Simulation summary

With PET-OMat-S (machine-learned potential), we obtain for Mo3Se2S2 (space group #12) (remark: without LO-TO splitting) a highest phonon wavenumber at q = 0 (without LO–TO splitting) of 397 cm-1.
Calculations on NaAlSi (space group #129) with PET-OMat-S (machine-learned potential) (remark: without LO-TO splitting) yield a highest phonon wavenumber at q = 0 (without LO–TO splitting) of 375 cm-1.
With HSE06 hybrid DFT, we obtain for Ba5Hf4O13 (space group #139) (-1% [001] uniaxial strain) a calculated energy gap of 5.11 eV.
Calculations on YFeI (space group #164) with rev-vdW-DF2 yield an average DOS within approximately ±0.2 eV of the Fermi level of 0.546 states/eV per atom, a spin polarization near the Fermi level of 20.55 % and a maximum spin magnetic moment on a single atom of 1.245 Bohr magnetons.
Calculations on HfTi2Fe3Rh3Ga3 (space group #44) (constrained to the HfTi2Fe3Co3Ga3 lattice) with HSE06 hybrid DFT (remark: doubtful) yield a calculated energy gap of 0.86 eV.
Calculations on L12 Ni3Ge with rVV10 yield a formation energy of -0.23 eV atom⁻¹. As measured, Ni3Ge (Pm-3m) has a formation enthalpy of -117 kJ/mol.
With SOGGA, we obtain for TaRhAl5 (space group P4/mmm) a C33 of 249.3 GPa, a C44 of 80.87 GPa, a Poisson's ratio (Hill) of 0.285, a polycrystalline longitudinal elastic wave velocity vl of 6.096 km/s, a transverse acoustic velocity vT in polycrystalline form of 3.345 km/s and a Debye temperature ΘD from the average sound velocity of 441.5 K.
Calculations on FeC4O4 (space group #72) (constrained to the RuC4O4 lattice) with HSE06 hybrid DFT yield a calculated energy gap of 2.70 eV.